Calculated properties

[LAK on r2SCAN geometries] amorphous phase of In-Ga-Zn-O with 2:1:3 cation stoichiometry, O atom (bonded to 2 In and 1 Zn; 3.81 Å from the defect) at an O vacancy holding one H (charge +1; as H on metal; the missing O was bonded to 4 In; nearest metals In at 2.1 Å, In at 2.2 Å, In at 2.4 Å, In at 2.7 Å and Zn at 3.0 Å) (remark: such values missed their lab check; a learned potential made the glass): oxygen-17 quadrupolar coupling C_Q = 4.38 MHz
[HSE06 on r2SCAN geometries] amorphous phase of In-Ga-Zn-O with 3:2:1 cation stoichiometry, O atom (bonded to 3 Ga; 3.88 Å from the defect) at interstitial H (charge -1; as a hydroxyl; nearest metals Ga at 2.4 Å, In at 2.8 Å, In at 3.0 Å, In at 3.2 Å and Ga at 3.2 Å) (remark: such values missed their lab check; a learned potential made the glass; it may ionize in a larger cell; metals trap two of the electrons, and in HSE06 such forms are almost never as stable as charge +1; includes a lasting rearrangement of the glass): oxygen-17 quadrupolar coupling C_Q = 5.22 MHz
[HSE06 on r2SCAN geometries] amorphous phase of In-Ga-Zn-O with 1:3:6 cation stoichiometry, O atom (bonded to 1 In and 3 Zn; 3.35 Å from the defect) at an O vacancy holding two H (charge 0; as two H on metals; the missing O was bonded to 1 Ga and 3 Zn; nearest metals Ga at 1.6 Å, Zn at 2.1 Å, Zn at 2.2 Å, Zn at 2.7 Å and Zn at 3.4 Å) (remark: such values missed their lab check; a learned potential made the glass): oxygen-17 quadrupolar coupling C_Q = -1.18 MHz
[LAK on r2SCAN geometries] amorphous Ga-Zn mixed oxide with a molar Ga-to-Zn ratio of 1:5, O atom (neighbours Zn at 1.88 Å (which has 3 O), Ga at 1.94 Å (4 O), Zn at 2.13 Å (5 O), Zn at 2.15 Å (4 O); 2.12 Å from the defect) at an O vacancy (charge +2; the missing O was bonded to 4 Zn; nearest metals Zn at 1.9 Å, Zn at 2.0 Å, Zn at 2.3 Å, Zn at 2.4 Å and Ga at 2.9 Å) (remark: such values missed their lab check; a learned potential made the glass): oxygen-17 quadrupolar coupling C_Q = -1.84 MHz, quadrupolar asymmetry = 0.57
[r²SCAN] amorphous In-Zn oxide (In:Zn = 5:1), O atom (bonded to 3 In and 1 Zn; 3.37 Å from the defect) at an O vacancy (charge 0; the missing O was bonded to 2 In and 2 Zn; nearest metals In at 1.6 Å, Zn at 1.9 Å, In at 2.2 Å, Zn at 2.7 Å and In at 3.8 Å) (remark: such values missed their lab check; a learned potential made the glass; it may ionize in a larger cell; the sign means little, as η is near 1): oxygen-17 quadrupolar coupling C_Q = 2.79 MHz, quadrupolar asymmetry = 0.95
[HSE06 on r2SCAN geometries] amorphous Ga-Zn oxide (Ga:Zn = 2:1), O atom (bonded to 3 Ga at 1.81 to 1.96 Å), defect-free, quenched sample 7 (remark: such values missed their lab check; a learned potential made the glass): oxygen-17 quadrupolar coupling C_Q = 5.29 MHz
[HSE06 on r2SCAN geometries] amorphous Ga-Zn oxide (Ga:Zn = 1:2), O atom (neighbours Zn at 1.90 Å (which has 4 O), Zn at 1.96 Å (4 O), Zn at 2.03 Å (3 O), Zn at 2.20 Å (4 O); 2.67 Å from the defect) at an O vacancy with one H 2.8 Å away (charge -1; as H on metal; the missing O was bonded to 3 Ga; the metals nearest to the vacant site are Ga at 1.5 Å, Ga at 1.6 Å, Ga at 2.5 Å, Zn at 3.3 Å and Zn at 3.7 Å) (remark: such values missed their lab check; a learned potential made the glass; metals trap two of the electrons, and in HSE06 such forms are almost never as stable as charge +1; the sign means little, as η is near 1): oxygen-17 quadrupolar coupling C_Q = 2.04 MHz, quadrupolar asymmetry = 0.94
[r²SCAN] amorphous phase of In-Ga-Zn-O with 1:1:2 cation stoichiometry, O atom (bonded to 2 Ga and 1 Zn; 3.95 Å from the defect) at an O vacancy holding one H (charge +1; as H on metal; the missing O was bonded to 2 Ga and 1 Zn; nearest metals Ga at 1.7 Å, Zn at 2.1 Å, Ga at 2.4 Å, Zn at 3.5 Å and Zn at 3.6 Å) (remark: such values missed their lab check; a learned potential made the glass): oxygen-17 quadrupolar coupling C_Q = 5.73 MHz, quadrupolar asymmetry = 0.27
[r²SCAN] amorphous phase of In-Ga-Zn-O with 5:1:3 cation stoichiometry, O atom (bonded to 3 In; 3.62 Å from the defect) at an O vacancy (charge +2; the missing O was bonded to 2 In and 2 Zn; nearest metals In at 2.1 Å, Zn at 2.2 Å, In at 2.6 Å, Zn at 2.8 Å and In at 3.4 Å) (remark: such values missed their lab check; a learned potential made the glass): oxygen-17 quadrupolar coupling C_Q = 5.72 MHz, quadrupolar asymmetry = 0.25
[LAK on r2SCAN geometries] amorphous In-Zn mixed oxide with a molar In-to-Zn ratio of 1:1, O atom (bonded to 2 In and 2 Zn; 3.41 Å from the defect) at an O vacancy holding one H (charge +1; as H on metal; the missing O was bonded to 1 In and 2 Zn; nearest metals Zn at 1.7 Å, Zn at 1.9 Å, In at 2.2 Å, Zn at 3.3 Å and Zn at 3.5 Å) (remark: such values missed their lab check; a learned potential made the glass): oxygen-17 quadrupolar coupling C_Q = 2.33 MHz
[LAK on r2SCAN geometries] amorphous In-Ga mixed oxide with a molar In-to-Ga ratio of 3:1, O atom (bonded to 4 In; 2.79 Å from the defect) at interstitial H (charge +1; as a hydroxyl; nearest metals In at 2.4 Å, In at 2.4 Å, In at 2.8 Å, In at 2.9 Å and In at 2.9 Å) (remark: such values missed their lab check; a learned potential made the glass): oxygen-17 quadrupolar coupling C_Q = -2.17 MHz
[HSE06 on r2SCAN geometries] amorphous Ga-Zn oxide (Ga:Zn = 1:1), O atom (bonded to 2 Ga and 1 Zn; 2.55 Å from the defect) at interstitial H (charge +1; as a hydroxyl; nearest metals Ga at 2.4 Å, Zn at 2.7 Å, Ga at 2.8 Å, Zn at 2.8 Å and Ga at 3.4 Å) (remark: such values missed their lab check; a learned potential made the glass): oxygen-17 quadrupolar coupling C_Q = 4.65 MHz